DFT results

Crystal; Case; Functional; Remark; Result
Zr-doped Σ27(115)[1-10] STGB in fcc Cu; one solute atom per 1.00 nm²; PBEsol; only its sign in r2SCAN was checked against measurements; Rice-Wang strengthening energy per solute atom (positive = strengthening, negative = embrittling), solute in its most stable site on either fracture surface 0.33 eV
Br at the coincidence interface of Cu(111) with β-Si3N4(0001); one solute atom per 0.50 nm², matched at 9:1 surface cells, rotated by 0°, Si3N4 strained by -0.3% and -0.3%; PBEsol; "the same calculation in r2SCAN missed its lab check; an idealized interface, with no sites tried inside the Si3N4; the conductor would break within itself first; the fracture surfaces are metastable"; free-surface minus interface segregation energy per solute atom (Rice-Wang, negative = embrittling), with the solute on the Cu fracture surface -2.96 eV